First-principles data

trigonal hafnium molybdenum oxide HfMo2O8 (P-3m1), 2D sheet, 1-layer slab
functional: hybrid DFT (HSE06)
theoretical minimum vertical band gap: 4.955 eV
hole eff. mass (directional harmonic avg.): 5.190 m0